{"formula": "amorphous SiO2 with 4.1 OH per nm²", "case": "surface O atom (bonded to Si, and to Xe of the adsorbate; accepting an H bond from O; 0.7 Å below the adsorbate-free surface's top heavy atom) beside reacted XeF2 (split into FXe (on O) and F (on Si)), coverage 0.69 per nm²", "xc": "r²SCAN ΔSCF on r²SCAN+rVV10 geometries", "remark": "its lab check passed, but had no case like this; one small patch, and a learned potential made the glass; the surface is metastable, as it has a lower form; other products may be lower", "O 1s core ionization energy (relative to the vacuum level of the surface with no adsorbate, calibrated using one experimental peak) [eV]": 537.31, "binding energy offset of the oxygen 1s photoemission peak from the substrate's own peak [eV]": -0.89, "O 1s CLS in the initial-state approximation, relative to the substrate peak [eV]": 0.03, "core-hole screening contribution to the O 1s BE shift relative to the substrate signal [eV]": -0.92}